Task: estimate the PBE+D3 result for orthorhombic Au1 In1 O1 (Cmme).
Answer: density of states within about 0.2 eV of the Fermi level 0.074 states/eV per atom